Computed values

At the DFT-PBE level, RuNiSi4 (C2/m) shows a shortest nearest-neighbor distance of 2.297 Å.
According to DFT-PBE, Co$_{3}$Ni$_{2}$Si$_{10}$ (C2/m, no. 12) has a shortest nearest-neighbor distance of 2.301 Å.